| Formula | Space group | Case | Method | Result |
|---|---|---|---|---|
| IrGa₂(110) surface | Fm-3m | - | DFT (r2SCAN) | surface energy γ 1.22 J/m² |
| Cu₉SbAs₂S₁₂ | I-42m | - | hybrid DFT (HSE06) | calculated energy gap including spin-orbit interaction 0.60 eV |
| Sr₁₆Al₂₄O₄₈Se₃S | F-43m | - | DFT (r2SCAN) | atomic volume 17.5 Å^3/atom |
| Au₂InGaO₄(10-10) surface | P-3m1 | - | DFT (r2SCAN) | VBM depth below vacuum 5.17 eV |
| TiTe₃ | P2₁/m | - | r2SCAN+rVV10 | ρ 6.53 g/cm^3; decomposition energy ΔE_d (compound minus competing phases) 42 meV atom⁻¹; atomisation energy per atom 3.66 eV atom⁻¹; density of states at the Fermi energy 0.34 per eV per atom |
| CaAl2Se4 | Cccm | - | DFT (r2SCAN) | formation energy from the elements -1.40 eV atom⁻¹ |
| Mg₃RhSn(011) surface | Cmcm | - | DFT-PBEsol | surface energy γ 1.01 J/m² |
| Ti₂SiN | P6₃/mmc | isolated Br impurity | DFT (r2SCAN) | enthalpy of solution of Br substituting for N 4.58 eV; heat of solution of bromine on the nitrogen sublattice at the solubility limit 6.13 eV; ΔV per Br-for-N substitution 17.6 Å3 |
| RbPdCd₃ | Imma | - | DFT (r2SCAN) | atomic volume 28.9 Å^3/atom |
| Mg₂HgZnS₄ | I-42m | - | hybrid DFT (HSE06) | calculated smallest direct band-gap energy E_g,dir 2.80 eV; calculated energy gap including spin-orbit interaction 2.78 eV; ρ 4.06 g/cm^3; decomposition energy ΔE_d (compound minus competing phases) 15 meV atom⁻¹ |
| BaAu₂P₄(012) surface | Fddd | - | DFT (r2SCAN) | surface energy γ 0.64 J/m² |
| Fe₃Co₄Ge₂ | P-3m1 | isolated Al impurity | DFT (r2SCAN) | solution enthalpy ΔH_sol of aluminum -0.92 eV; enthalpy of dissolution per Al atom at saturation -0.12 eV; volume change per Al solute atom 0.2 Å3 |